Formula	Symmetry	System	Functional	Calculated minimum direct band gap [eV]	experiment
monoclinic gallium(II) sulfide (GaS)	C2/m, No. 12	sheet, 3 layers	LDA	1.890	bulk GaS (P63/mmc): smallest direct gap = 2.83 eV (single crystal, 298 K, peak position, possibly excitonic, reflection peak)
cubic Cs$_{2}$AgGaCl$_{6}$ (cesium silver gallium chloride)	Fm-3m, No. 225	(110) facet, 10.8 Å film	HSE06	3.228	-
monoclinic Cd$_{4}$ZnS$_{3}$Se$_{2}$	Cm, No. 8	-	vdW-DF-cx	0.939	-
tetragonal KLiZnTe$_{2}$ (potassium lithium zinc telluride)	I-4m2, No. 119	(100) facet, 8.7 Å film	HSEsol	2.047	-
monoclinic WAlO$_{4}$ (tungsten aluminum oxide)	C2/m, No. 12	(110) facet, 9.7 Å film	r²SCAN+rVV10	1.323	-
Fr2RbLuF6	Fm-3m	(110) surface, 6.8 Å film	HSE06	6.759	-
tetragonal Cs$_{2}$GeI$_{4}$ (100)	I4/mmm, No. 139	14.5 Å film	HSE06	1.586	-
cubic Cs$_{2}$GeBr$_{6}$ (110)	Fm-3m, No. 225	7.5 Å film	HSE06	2.505	-
orthorhombic ordered Cs$_{0.75}$Na$_{0.25}$Te	Immm, No. 71	-	SCAN+rVV10	0.929	-
monoclinic ordered NaCl$_{0.8}$Br$_{0.2}$	C2/m, No. 12	-	PBEsol	4.456	-
orthorhombic ordered Mg$_{0.5}$Hg$_{0.5}$Se (100)	Pna2$_{1}$, No. 33	11.1 Å film	HSE06	2.155	-
rhombohedral CdZn$_{4}$S$_{2}$Te$_{3}$ (11-20)	R3m, No. 160	8.3 Å film	HSE06	2.575	-